orthorhombic InS(001) slab, film 3.9 angstroms in thickness by HSE06@PBE → EA 3.8 eV
LaB6 (Pm-3m, cubic) by r2SCAN → lattice parameter along the a axis 4.152 angstrom, volumetric mass density 4.726 g/cm^3, average nearest-neighbor distance 1.859 angstrom, shortest interatomic distance 1.661 angstrom [expt.: a = 4.157 Å (single crystal, possible B vacancies, X-ray diffraction), density = 4.73 g/cm³]
Ge3C (P3m1) by PBEsol (remark: without LO-TO splitting) → highest phonon wavenumber at q = 0 (without LO–TO splitting) 657 1/cm
Sn3H, 2D sheet, H → Br in the outermost H layer by PBE → average nearest-neighbor distance 2.691 angstrom, thickness between the outermost atoms 13.53 angstrom, dNN between a substituted site and the rest of the film 2.516 angstrom
Al2TeSe, As-for-Te substitution (As_{Te}) (site 3 of 3) in a sheet, with 16.7% arsenic by r2SCAN → EA 5.1 eV
Ti3Pb (P6_3/mmc, hexagonal) by r2SCAN+rVV10 (remark: doubtful: it includes the strain energy of another functional's geometry) → formation enthalpy -0.1 eV per atom
FeNiP (P-62m), neutral Ni-on-Fe antisite, 27-atom cell, from the pure elements by SevenNet-0 (machine-learned potential) → formation energy E_f 0.0 eV
Au3CuNi2Sn2 (Amm2, orthorhombic), Co-for-Cu substitution (Co_{Cu}), substituted fraction x = 1/4 by r2SCAN → N(E) within ~0.4 eV of EF 0.484 states/eV per atom, electron spin polarization in an energy window around EF -6.99 %, total magnetic moment per cell 2.17 μ_B, maximum spin magnetic moment on a single atom 1.732 μ_B
Al7InSb7As (Cm, monoclinic) by PBEsol → calculated energy band gap 1.0 eV
Fe14CoPd (Pm-3m, cubic) by EAM (force field) → average volume per atom 12 A^3/atom
InGa3P4 (R3m, rhombohedral), neutral Ga vacancy (V_{Ga}) (site 3 of 3), relative to the pure elements, supercell of 32 atoms by PBE+D3 (remark: doubtful: it includes the strain energy of another functional's geometry) → formation energy E_f 4.2 eV
NiCu2Al (F-43m, cubic) by r2SCAN → N(E) within ~0.4 eV of EF 0.391 states/eV per atom